| Crystal | System | Theory | Remark | Result |
|---|---|---|---|---|
| the transition state of the gas-phase protolysis W(NH2)Cl5 + NH3 → W(NH2)2Cl4 + HCl | singlet path | ωB97X-D3(BJ) | - | modulus of the imaginary frequency ω‡ 858 cm⁻¹; Hirshfeld partial charge summed over the first reactant's atoms -0.13 e |
| third transition state in the aqueous cleavage of the Sn-O bond of Sn(OH)3-OZn(OH)(H2O)2 (a cluster model of an oxide of In, Ga, Zn or Sn, such as IGZO or ITO) by H3PO4 | 3 further explicit waters, etchant at 1 mol/L, a path on which the metal first binds the new group; at this point: Sn-O breaks | B3LYP-D4/C-PCM | - | modulus of the imaginary frequency ωi 150 cm⁻¹ |
| gas-phase transition state en route from RuOF4 and HF to the addition product Ru(OH)F5 | along the triplet reaction path | ωB97X-D3(BJ) | spin-contaminated | modulus of the imaginary frequency ω‡ 1023 cm⁻¹; Hirshfeld partial charge summed over the first reactant's atoms 0.02 e; excess of spin-up over spin-down electrons on the first reactant's atoms 1.98 |
| the transition state of the gas-phase silylation Cu(iPr-amd) + SiH2Cl2 → Cu(SiHCl2) + HiPr-amd | singlet path; HiPr-amd: N,N'-diisopropylacetamidine, iPr-amd: N,N'-diisopropylacetamidinate | ωB97X-D3(BJ) | - | modulus of the imaginary frequency ω‡ 1010 cm⁻¹; Cu···Cl separation in the additional bonding contact between the reactants 2.21 Å; Mayer bond order of the additional Cu–Cl bond between the two reactants 0.57; Hirshfeld partial charge summed over the first reactant's atoms 0.11 e |
| transition state of the gas-phase reaction Hf(MeCp)2(CH3)2 + SiH3OSiOSiH3 → Hf(Si(CH3)(OSiH3)2)(MeCp)2(CH3) | singlet path; second reactant: a molecular model of a twofold Si, which is a silylene; surface modeled: silica | ωB97X-D3(BJ) | - | modulus of the imaginary frequency ω‡ 43 cm⁻¹; Hirshfeld partial charge summed over the first reactant's atoms 0.08 e |
| first-order saddle point on the gas-phase protolysis pathway from SiCl2(NH2)2 + NH3 to SiCl(NH2)3 + HCl | reaction path with 2S+1 = 1 | ωB97X-D3(BJ) | - | modulus of the imaginary frequency ω‡ 521 cm⁻¹; Hirshfeld partial charge summed over the first reactant's atoms -0.21 e |
| first-order saddle point on the gas-phase protolysis pathway from RuOClF3 + HCl to RuOCl2F2 + HF | reaction path with 2S+1 = 1 | ωB97X-D3(BJ) | - | modulus of the imaginary frequency ω‡ 619 cm⁻¹; Hirshfeld partial charge summed over the first reactant's atoms -0.06 e |
| gas-phase ligand-exchange TS for Sn(CH3)3Cl + Al(CH3)3 → Sn(CH3)4 + Al(CH3)2Cl | reaction path with 2S+1 = 1 | ωB97X-D3(BJ) | - | modulus of the imaginary frequency ω‡ 141 cm⁻¹; Hirshfeld partial charge summed over the first reactant's atoms 0.14 e |
| first-order saddle point on the gas-phase protolysis pathway from WH(CH3)5 + H2 to WH2(CH3)4 + CH4 | reaction path with 2S+1 = 1 | ωB97X-D3(BJ) | - | modulus of the imaginary frequency ω‡ 682 cm⁻¹; W···H separation in the additional bonding contact between the reactants 1.84 Å; Mayer bond order of the additional W–H bond between the two reactants 0.30; Hirshfeld partial charge summed over the first reactant's atoms -0.07 e |
| transition state of the gas-phase protolysis Pt(CH3)(cod)(OH) + H2O → Pt(cod)(OH)2 + CH4 | singlet path; cod: 1,5-cyclooctadiene | ωB97X-D3(BJ) | - | modulus of the imaginary frequency ω‡ 1436 cm⁻¹; Hirshfeld partial charge summed over the first reactant's atoms 0.18 e |
| first transition state in the aqueous cleavage of the Ti-N bond of Ti(OH)3-NHTi(OH)3 (a cluster model of the oxidised surface of a nitride of Ti) by acetic acid | 3 further explicit waters, etchant at 1 mol/L, a path on which the metal first binds the new group; at this point: Ti-O forms | B3LYP-D4/C-PCM | - | modulus of the imaginary frequency ωi 65 cm⁻¹; ∠(forming bond, bond to LG) 79 ° |
| the transition state of the gas-phase abstraction MoO2(acac)2 + OH → MoO2(CH3C(O)CHC(CH2)O)(acac) + H2O | doublet path; acac: acetylacetonate | ωB97X-D3(BJ) | - | modulus of the imaginary frequency ω‡ 1262 cm⁻¹; Hirshfeld partial charge summed over the first reactant's atoms 0.11 e; excess of spin-up over spin-down electrons on the first reactant's atoms 0.36 |
| transition state of the gas-phase abstraction Rh(EtCp)(cod) + CH3 → Rh(cyclo[C(CHCH3)CHCHCHCH])(cod) + CH4 | doublet path; cod: 1,5-cyclooctadiene | ωB97X-D3(BJ) | - | modulus of the imaginary frequency ω‡ 1662 cm⁻¹; Hirshfeld partial charge summed over the first reactant's atoms 0.02 e; excess of spin-up over spin-down electrons on the first reactant's atoms 0.46 |
| the transition state of the gas-phase ligand exchange AlH(CH3)2 + TiCl4 → AlH(CH3)Cl + Ti(CH3)Cl3 | singlet path | ωB97X-D3(BJ) | - | modulus of the imaginary frequency ω‡ 34 cm⁻¹; Hirshfeld partial charge summed over the first reactant's atoms 0.14 e |
| transition state of the gas-phase abstraction MoH2(EtCp)2 + CH3 → MoH(EtCp)2 + CH4 | reaction path with spin multiplicity 2 | ωB97X-D3(BJ) | - | modulus of the imaginary frequency ω‡ 226 cm⁻¹; Hirshfeld partial charge summed over the first reactant's atoms 0.02 e; excess of spin-up over spin-down electrons on the first reactant's atoms 0.18 |